Calculated properties

4H-SiC (P63mc), Ge on C's site, 4H polytype, hexagonal (h) C site, charge +1, 1 unpaired electron, no free-carrier scattering, averaged over directions by PBEsol (partly with r2SCAN force constants) + T-matrix and Boltzmann transport (remark: the same calculation in r2SCAN missed its lab check on dopants that give free carriers; the defect's scattering is probably a little low; leaves out scattering by the defect's spin or reorientation; rough, as it's largely extrapolated to long waves; rough, as its electronic state depends on the k-points; sensitive to a small gap between the defect's levels) -> κph (T = 300 K, n_def = 1 × 10²¹ cm⁻³) 50.9 W/(m·K)
rhombohedral GaInZnO₄ (No. 160), In-site Ge (Ge_In), orientationally averaged, ordered configuration, 1×10²⁰ cm⁻³ defects in the +1 charge state, without scattering by free carriers by HSE06 (partly with r2SCAN force constants) + T-matrix and Boltzmann transport (remark: the same calculation in r2SCAN missed its lab check on dopants that give free carriers; the defect's scattering is probably a little low; the real, disordered material conducts heat much less well) -> kL (T = 300 K, boundary scattering length 20 nm) 5.46 W/(m·K), kL (T = 300 K, boundary scattering length 100 nm) 9.73 W/(m·K), kL (T = 300 K, boundary scattering length 1000 nm) 16.6 W/(m·K)
GaAs, F interstitial (Fᵢ), charge state -1, free-carrier scattering neglected, defect concentration 1 × 10²⁰ cm⁻³ by r2SCAN + T-matrix and Boltzmann transport (remark: this method missed its lab check on dopants that give free carriers; the defect's scattering is probably a little low) -> lattice thermal conductivity κL at 300 K with the defect modeled as a massless force-constant perturbation 24.3 W/(m·K)
cubic C (No. 227), Nb on a lattice site (Nb_C), off-centre Nb configuration, q = +1, n_def = 1 × 10^20 cm^-3, phonon–electron scattering omitted by HSE06 (partly with r2SCAN force constants) + T-matrix and Boltzmann transport (remark: the same calculation in r2SCAN missed its lab check on dopants that give free carriers; from a small supercell, whose images affect the defect strongly) -> kL (T = 300 K, boundary scattering length 20 nm) 58.9 W/(m·K), kL (T = 300 K, boundary scattering length 100 nm) 143 W/(m·K), kL (T = 300 K, boundary scattering length 1000 nm) 246 W/(m·K)
corundum (Al₂O₃), Zn interstitial (Znᵢ), charge state +2, free-carrier scattering neglected, defect concentration 1 × 10²⁰ cm⁻³, directionally averaged by PBEsol (partly with r2SCAN force constants) + T-matrix and Boltzmann transport (remark: the same calculation in r2SCAN missed its lab check on dopants that give free carriers; the defect's scattering is probably a little low) -> lattice thermal conductivity κL at 300 K with the defect modeled as a massless force-constant perturbation 28.9 W/(m·K)
GaP, Ga-site Zr (Zr_Ga), q = +1, without phonon-carrier scattering by HSE06 (partly with r2SCAN force constants) + T-matrix and Boltzmann transport (remark: the same calculation in r2SCAN missed its lab check on dopants that give free carriers; the defect's scattering is probably a little low; from a small supercell, whose images affect the defect strongly) -> lattice heat conductivity for 1 × 10¹⁷ defects per cubic centimetre at 300 K 113 W/(m·K), lattice thermal conductivity at 300 K for a defect concentration of 1 × 10¹⁸ cm⁻³ 108 W/(m·K), 300 K lattice thermal conductivity at a defect density of 1E19 cm-3 79.9 W/(m·K), lattice thermal conductivity κL (300 K, 1e20 defects/cm³) 40.4 W/(m·K), κph (T = 300 K, n_def = 1 × 10²¹ cm⁻³) 16.4 W/(m·K)
ZnO, Zn-site Mo (Mo_Zn), charge state +4, free-carrier scattering neglected, defect concentration 1 × 10²⁰ cm⁻³, directionally averaged by r2SCAN + T-matrix and Boltzmann transport (remark: this method missed its lab check on dopants that give free carriers; the defect's scattering is probably a little low; the change in the bonds probably reaches beyond the atoms calculated; rough, as a distortion around the defect is nearly unstable) -> kL (T = 300 K, boundary scattering length 20 nm) 6.79 W/(m·K), kL (T = 300 K, boundary scattering length 100 nm) 9.78 W/(m·K), kL (T = 300 K, boundary scattering length 1000 nm) 13.1 W/(m·K)
GaN, Ga-site Sb (Sb_Ga), charge state +2, free-carrier scattering neglected, defect concentration 1 × 10²⁰ cm⁻³, directionally averaged by HSE06 (partly with r2SCAN force constants) + T-matrix and Boltzmann transport (remark: the same calculation in r2SCAN missed its lab check on dopants that give free carriers; the defect's scattering is probably a little low) -> kL (T = 300 K, boundary scattering length 20 nm) 17.4 W/(m·K), kL (T = 300 K, boundary scattering length 100 nm) 40.9 W/(m·K), kL (T = 300 K, boundary scattering length 1000 nm) 84.8 W/(m·K)